| Crystal | Space group | Method | Mean bond length at the Lu site for 2-fold coordination [Å] |
|---|---|---|---|
| monoclinic Br₆F₃Lu₂Y | C2/m, No. 12 | r2SCAN+D3(BJ) | 2.117 |